DFT results

| compound | system | method | remark | net charge on the attacked C by Bader partitioning [e] | Bader charge of the other carbon atom of the double bond [e] | Bader charge on the Br atom of the molecule [e] | Bader charge on the transferred H atom [e] |
|---|---|---|---|---|---|---|---|
| hydrogenated amorphous carbon with 36 atomic percent hydrogen (simulated as C$_{96}$H$_{54}$) | reaction C=C + HBr → C(Br)-CH of one molecule with one C=C bond, at one 1.37 Å bond picked for a low product, with the attacked C bonded to 1 H and 2 C, and the double bond's other C to 3 C at angles of 108° and 127° to the bond, with the molecule beside it, before it reacts | r2SCAN+rVV10 | the glass is a bond-switching model; other bonds change too; the molecule is no longer intact at the start | -0.08 | 0.03 | -0.76 | 0.13 |